Simulation summary

## CaTiO₃ perovskite, 2 Ca replaced by K and 2 Ti replaced by Nb, 8 formula units, one SQS realization, σ = 0, space group Cc
DFT (PBEsol) results
remark: not checked against measurements
highest zone-centre optical phonon frequency in the 40-atom cell without LO-TO splitting: 849 1/cm

## CaTiO₃ perovskite, 4 Ca replaced by K and 4 Ti replaced by Ta, 8 formula units, one SQS supercell relaxed to zero stress, P1 symmetry
DFT (PBEsol) results
remark: not checked against measurements; its symmetry isn't settled
highest zone-centre optical phonon frequency in the 40-atom cell without LO-TO splitting: 904 1/cm